First-principles data

formula	space group	case	method	result
orthorhombic MgPb2Zn3Te6	No. 25	-	r²SCAN	volume 35.0 Å³ per atom
dolomite-type MgCdC2O6	R-3	-	r²SCAN	formation energy -1.90 eV per atom
monoclinic Li2CdSiS2Se2	No. 7	-	r²SCAN	formation energy -1.06 eV per atom
MnTiSb2	P-3m1	-	r²SCAN	magnetic moment 1.12 μB per atom
tetragonal CsLiZnTe2	No. 119	-	r²SCAN	hole mass (harmonic mean over directions) 0.506 m_e; shear modulus (Hill average) 14.66 GPa; Young's modulus (Hill average) 36.13 GPa; elastic constant C11 50.81 GPa; elastic constant C12 8.04 GPa
MgLa2	I4/mmm	at 6 GPa	r²SCAN	volume 28.1 Å³ per atom
NaPrRuH6	P4/nmm	-	HSEsol	magnetic moment 0.22 μB per atom
orthorhombic NbMoWReSe8	No. 25	ε_biax = +1.5% in the (010) plane, all other strains zero	r2SCAN+D3(BJ)	mean distance to the nearest neighbour 2.533 Å; shortest distance from Se to its first shell of neighbours 2.512 Å; longest distance from Se to its first shell of neighbours 2.586 Å
triclinic C4H8N10O8	No. 2	-	ωB97X	calculated smallest direct gap 8.677 eV
SrPd2ZnAl	I-4m2	-	GGA-PBEsol	formation energy -0.60 eV per atom
cubic Ba2LaCoO6	No. 225	biaxially strained by -1% in the (001) plane	r²SCAN	density 6.543 g/cm³; mean distance to the nearest neighbour 2.114 Å; shortest distance from La to its first shell of neighbours 2.295 Å; longest distance from La to its first shell of neighbours 2.337 Å; strain normal to the (001) plane 0.560 %
Mg4Au3Sb	I4/mmm	-	GGA-PBEsol	formation energy -0.46 eV per atom